Calculated properties

MACE-MPA-0 (machine-learned potential) gives GaLa2BO6 (Fm-3m) a formation energy of -2.60 eV/atom. DFT (PBE) predicts that nickel (remark: doubtful) has a maximum site-projected spin moment of 0.113 μ_B. In the lab, it shows an ordered moment of 0.6 μB (fcc, for Ni, 0 K, neutron diffraction). PW91 gives Li2HfMoO6 (C2) (-0.8% biaxial strain in the (010) plane) a theoretical lowest direct band-gap energy E_dir of 2.637 eV. PBE+U gives Ni2Ag2Si2O7 (Ama2) a formation energy of -1.87 eV/atom. rev-vdW-DF2 predicts that ScBN2 (Cm) (at 12 GPa) (remark: doubtful: the gap is so narrow that the bands may be inverted) has a directionally averaged hole effective mass (harmonic mean) of 0.849 m_e. DFT-LDA predicts that AlGaAsSb (R3m) has an elastic modulus C44 of 32.53 GPa. DFT (PBEsol) predicts that GeSi2O6 (C2) ((001) biaxial strain, ε = +1%) has a length of lattice vector a of 8.743 Å, a unit-cell parameter b of 4.971 Å, a unit-cell edge length c of 5.501 Å, a density ρ of 3.123 g/cm^3, an average nearest-neighbour interatomic distance of 1.650 Å and a shortest O–neighbor distance in the first coordination shell of 1.633 Å. PET-OMat-S+D3(BJ) (machine-learned potential) gives Rb2SnO2 (P212121) (-1% biaxial strain in the (001) plane) an energy difference ΔE with respect to the unstrained lattice of 0.888 meV/atom and an average in-plane stress (tensile positive) of -0.604 GPa. DFT (r2SCAN) predicts that Pt3PdSi4 (Amm2) ([010] axis strained uniaxially by +2%) has a density of states N(E) averaged over approximately EF ± 0.2 eV of 0.125 states/eV per atom. PBE+D3(BJ) predicts that Au2LiRb (P4/mmm) (at 2 GPa) (remark: doubtful) has a mean Fermi velocity ⟨vF⟩ of 6.051 10⁵ m/s. DFT-LDA gives NiPd (R-3m) a length of lattice vector a of 2.626 Å, a unit-cell edge length c of 12.38 Å, a density ρ of 11.13 g/cm^3 and an average nearest-neighbour interatomic distance of 2.560 Å. DFT (PBEsol) gives AlInGaN3 (C2/m) a theoretical electronic band gap of 1.38 eV.